SnSc (I4₁/amd) / DFT (r2SCAN) / incompressibility: 78 GPa
Pt₂MgBa₃O₉ (P6₃/mmc) / DFT (r2SCAN) / electric field gradient (EFG) Vzz at magnesium nuclei: 0.29 ×10²¹ V/m² / η of the EFG at Mg: 0.00 / Mg quadrupolar coupling constant CQ (absolute value): 1.38 MHz / frequency of the uppermost Mg NQR line: 0.414 MHz
Sr2MgAg2 (C2/c) / DFT (r2SCAN) / 450 nm reflectance: 72 % / 550 nm reflectance: 73 % / 633 nm reflectance: 76 % / 650 nm reflectance: 76 %
La2AgGa10 (I4/mmm) / DFT (r2SCAN) / number of electrons in occupied 5d states per La atom: 2.0 / mean energy of the filled lanthanum 5d states measured from the Fermi level: -2.91 eV / number of electrons in occupied 4f states per La atom: 0.2 / mean energy of the filled lanthanum 4f states measured from the Fermi level: -1.45 eV / number of electrons in occupied 4d states per Ag atom: 9.6 / mean energy of the filled silver 4d states measured from the Fermi level: -6.20 eV